We ran r2SCAN on a Ga atom (bonded to 4 O; 3.74 Å from the defect) at an O vacancy with one H 2.3 Å away (charge -1; as H on metal; the missing O was bonded to 2 Ga and 1 Zn; the metals nearest to the vacant site are Zn at 1.2 Å, Ga at 1.7 Å, Ga at 2.5 Å, Ga at 3.0 Å and Ga at 3.1 Å) in amorphous Ga-Zn-O with Ga:Zn = 2:1 (remark: not checked against measurements; a learned potential made the glass; metals trap two of the electrons; without the cell's charged background, about 0.2 eV higher per unit of positive charge; with the core hole its sign may differ) and found that its initial-state Ga 1s core-level binding energy shift relative to the Ga average in the defect-free film is -0.09 eV and its Ga 1s BE shift (initial state only, same atom, defective minus pristine) is -0.13 eV. When an O atom (bonded to 1 In and 3 Zn at 1.89 to 2.16 Å) in amorphous In-Zn-O with In:Zn = 1:5 (non-defective cell, melt-quench realization 4) is calculated with HSE06 on r2SCAN geometries (remark: such values missed their lab check; a learned potential made the glass), the ¹⁷O quadrupolar coupling constant C_Q is 2.36 MHz. We ran HSE06 on Al-site Na in alpha-aluminum oxide (charge 0, spin 1, about C1 symmetry, nucleus: Na with 6 O at 2.04 to 2.24 Å, part of the defect, 2.1 Å from the atom with the most spin) (remark: the isotropic part lacks core polarization) and found that its ²³Na isotropic hyperfine coupling constant is 7.52 MHz and its anisotropic HFCC b for Na-23 (A$_{parallel}$ = a + 2b) is -3.48 MHz. When a Ga atom (bonded to 4 O; 3.93 Å from the defect) at an O vacancy with one H 6.0 Å away (charge -1; as H on metal; the missing O was bonded to 1 In and 2 Ga; the metals nearest to the vacant site are In at 2.0 Å, Zn at 2.3 Å, Ga at 2.5 Å, Ga at 3.0 Å and In at 3.1 Å) in a-InGaZnO (In:Ga:Zn = 2:3:1) is calculated with HSE06 on r2SCAN geometries (remark: such values missed their lab check; a learned potential made the glass; it may ionize in a larger cell; metals trap two of the electrons, and in HSE06 such forms are almost never as stable as charge +1), the gallium-71 quadrupolar coupling C_Q is 12.9 MHz. When the reaction Ta-N-H* + AlMe3 → Ta-N-AlMe2* + CH4 (next cycle's ligand exchange; following N-H* + TaCl5 → N-TaCl4* + HCl and then N-TaCl4* + NH3 → N-TaCl3(NH2)* + HCl and then N-TaCl3(NH2)* + NH3 → N-TaCl2(NH2)2* + HCl and then N-TaCl2(NH2)2* + NH3 → N-TaCl(NH2)3* + HCl and then N-TaCl(NH2)3* + NH3 → N-Ta(NH2)4* + HCl; the grafted Ta is bonded to one NH of the surface) on β-Si$_{3}$N$_{4}$(0001) with respective NH$_{2}$ and NH surface densities of 6.0 and 6.0 nm⁻² (1.50 nm² supercell) is calculated with transition-state theory on r2SCAN+rVV10 (remark: this method missed its lab check on barriers), the log10 of the reaction rate per free site (s⁻¹) from the gas phase at 1 Torr and 400 °C is 2.9, the log10(k/s⁻¹) for barrier crossing from an intermediate at 100 °C is -0.8, the log10(k/s⁻¹) for barrier crossing from an intermediate at 200 °C is 2.2, the log10(k/s⁻¹) for barrier crossing from an intermediate at 300 °C is 4.1 and the log10(k/s⁻¹) for barrier crossing from an intermediate at 400 °C is 5.5. When bis(dimethylamino)dimethylsilane adsorbed on clean copper(100) (non-dissociative adsorption, θ = 0.99 nm⁻²) is calculated with r2SCAN+rVV10 (remark: this method missed its lab check), the adsorption energy (negative if bound) is -1.39 eV. When a complex of the H interstitial and Y-site Al in cubic yttria (charge +2, spin 1/2, on the Y site with 6 O at a mean 2.28 Å, about C1 symmetry, nucleus: O with 1 Al at 1.82 Å and 3 Y at 2.37 to 2.60 Å, 2.83 Å from the atom with the most spin) is calculated with PBEsol on HSE06 geometries, the ¹⁷O isotropic hyperfine coupling constant is -5.55 MHz, the ¹⁷O anisotropic hfi parameter (A∥ − a)/2 is -13.7 MHz, the eQV_zz/h at the ¹⁷O nucleus is -2.01 MHz and the spin-up minus spin-down electron count in the atom's Voronoi cell is 0.090 electrons. When a regular Ge-Ge bond with added 2 H near the interface of GeO2 on Ge(001) (model 2) (0.0 Å into the Ge from interface 1) is calculated with TASK (remark: one site in one model; one charge is only metastable; the passivant doesn't stay bonded at the defect; the defect moves or rebonds away from this site; the same calculation in HSE06 missed its lab check), the thermodynamic charge-state transition energy (+2/+1) from the top of the germanium valence band is -0.03 eV, the thermodynamic charge-state transition energy (+2/0) from the top of the germanium valence band is -0.50 eV and the thermodynamic charge-state transition energy (+1/0) from the top of the germanium valence band is -0.96 eV. When an O atom (bonded to 3 Ga at 1.84 to 1.97 Å) (the lower in coupling of 2 such) in Ga$_{2}$O$_{3}$ (amorphous) (non-defective cell, melt-quench realization 7) is calculated with r2SCAN (remark: such values missed their lab check; a learned potential made the glass), the ¹⁷O quadrupolar coupling constant C_Q is 5.51 MHz and the electric field gradient asymmetry parameter is 0.72. When migration of Cu atoms along the symmetric Σ7 [$\bar{1}$11] tilt grain boundary on the (321) plane in fcc Rh is calculated with r2SCAN (remark: this method missed its lab check), the relative energy of substitutional Cu, referenced to the most stable Cu state there is 0.00 eV, the energy of the Cu–vacancy pair on the Rh lattice sites above the Cu ground-state configuration there is 1.01 eV and the interstitial or interstitialcy Cu defect energy, with the most stable Cu state there as zero is 0.86 eV. We ran r2SCAN on the Nb interstitial in tungsten disilicide (WSi$_{2}$) (I4/mmm, No. 139) (remark: not checked against measurements; may not be converged with the cell's size; it pushes an atom of W off its site) and found that its dissolution energy of Nb, referenced to bulk Nb is 7.81 eV. When the reaction ZrCpCl2* → ZrCpCl* + Cl* on Al-terminated D023-ZrAl3(110) is calculated with RPBE//rev-vdW-DF2, the forward activation barrier from the adsorbed reactant is 0.36 eV.